DFT results

Compound & Case & Theory & Remark & Energy of the final state with respect to the neutral passivated site alone and a free H$_{2}$ molecule [eV] \\
\hline
a Ga dangling bond (backed by three N) near the interface of SiO2 on the polar faces of GaN & 0.7 Å into the GaN from interface 1, the Ga face, (0001), of GaN against SiO2, total charge 0, reaction: among the atoms of Ga-H + H′2, a step that breaks Ga-O, Ga-H and H-H and forms Ga-H and H-H & r2SCAN+rVV10 & one path at one site in one model; the products have a lower arrangement; not checked against measurements & 0.49 \\